| crystal | symmetry | system | theory | result |
|---|---|---|---|---|
| rhombohedral Ag1 Cl2 Li1 | R-3m, No. 166 | (10-10)-oriented surface, film 5.4 angstroms in thickness | DFT (r2SCAN) | mean distance to the nearest neighbour 2.434 Å; distance between the film's outermost nuclei 4.785 Å; shortest distance between two atoms 2.286 Å |
| tetragonal Cu1 Hf2 Pt1 | P4/mmm, No. 123 | (110)-oriented surface, film 4.7 angstroms in thickness | DFT (PBE) | mean distance to the nearest neighbour 2.691 Å; distance between the film's outermost nuclei 2.355 Å; shortest distance between two atoms 2.683 Å |
| tetragonal Ca1 F4 Zn1 | I41/a, No. 88 | (001)-oriented surface, film 5.6 angstroms in thickness | DFT (PBE) | mean distance to the nearest neighbour 1.998 Å; distance between the film's outermost nuclei 4.653 Å; shortest distance between two atoms 1.920 Å |
| rock-salt VC | Fm-3m, No. 225 | (001)-oriented surface, film 4.1 angstroms in thickness | DFT (r2SCAN) | mean distance to the nearest neighbour 1.993 Å; distance between the film's outermost nuclei 2.122 Å; shortest distance between two atoms 1.993 Å |
| tetragonal ordered Si0.5Ge0.5O2 | I41md, No. 109 | (110)-oriented surface, film 4.3 angstroms in thickness | DFT (r2SCAN) | mean distance to the nearest neighbour 1.735 Å; distance between the film's outermost nuclei 3.999 Å; shortest distance between two atoms 1.696 Å |
| CdHgSTe | P3m1 | (11-20) surface, 8.7 Å film | DFT (PBEsol) | mean distance to the nearest neighbour 2.563 Å; distance between the film's outermost nuclei 7.549 Å; shortest distance between two atoms 2.464 Å |
| NiAs-type ZrTe | - | (11-20)-oriented surface, film 7.4 angstroms in thickness | DFT (PBEsol) | mean distance to the nearest neighbour 2.806 Å; distance between the film's outermost nuclei 6.065 Å; shortest distance between two atoms 2.732 Å |
| orthorhombic Al1 In2 P1 Sb2 | Imm2, No. 44 | (010)-oriented surface, film 6.6 angstroms in thickness | DFT (PBEsol) | mean distance to the nearest neighbour 2.622 Å; distance between the film's outermost nuclei 5.213 Å; shortest distance between two atoms 2.451 Å |
| rhombohedral C2 Hf1 Nb1 | R-3m, No. 166 | (10-10)-oriented surface, film 5.5 angstroms in thickness | DFT (PBEsol) | mean distance to the nearest neighbour 2.065 Å; distance between the film's outermost nuclei 4.374 Å; shortest distance between two atoms 1.967 Å |
| TaNbN | P4/nmm | (100) surface, 4.7 Å film | DFT (PBE) | mean distance to the nearest neighbour 2.078 Å; distance between the film's outermost nuclei 3.202 Å; shortest distance between two atoms 2.000 Å |
| rhombohedral Au1 Ga1 Te2 | R3m, No. 160 | (11-20)-oriented surface, film 6.8 angstroms in thickness | DFT (PBE) | mean distance to the nearest neighbour 2.637 Å; distance between the film's outermost nuclei 5.292 Å; shortest distance between two atoms 2.581 Å |
| trigonal C1 Hf1 N2 Ti2 | P-3m1, No. 164 | (10-10)-oriented surface, film 5.4 angstroms in thickness | DFT (r2SCAN) | mean distance to the nearest neighbour 1.966 Å; distance between the film's outermost nuclei 4.103 Å; shortest distance between two atoms 1.933 Å |
| Cu3 Ni1 | - | (111)-oriented slab, ~8 Å thick, outermost Cu replaced by Co | DFT (PBEsol) | mean distance to the nearest neighbour 2.448 Å; height between the outermost atoms 6.109 Å; distance from a replaced site to the nearest atom of the rest of the film 2.419 Å |
| NiAs-type PtBi | P63/mmc | (10-10) surface, 7.6 Å film | DFT (PBEsol) | mean distance to the nearest neighbour 2.777 Å; distance between the film's outermost nuclei 6.002 Å; shortest distance between two atoms 2.734 Å |
| orthorhombic Ge1 Pt1 Si1 Ti1 | Pmn21, No. 31 | (100)-oriented surface, film 5.4 angstroms in thickness | DFT (PBE) | mean distance to the nearest neighbour 2.521 Å; distance between the film's outermost nuclei 4.220 Å; shortest distance between two atoms 2.431 Å |
| β-InSe | P63/mmc | sheet, 2 layers | PBE+D3(BJ) | mean distance to the nearest neighbour 2.659 Å; height between the outermost atoms 13.78 Å; mean spacing of the layers 8.395 Å |